CaNb2S4 (space group Pbcm) by r²SCAN -> calculated bandgap energy 0.75 eV
K4SrU3O12 (space group Im-3m) by HSE06 -> calculated bandgap energy 4.01 eV
Al2BP3O12 (space group C2) by HSE06 -> calculated bandgap energy 8.10 eV
LiBr3·H2O (space group Cm) by HSE06 -> calculated bandgap energy 3.10 eV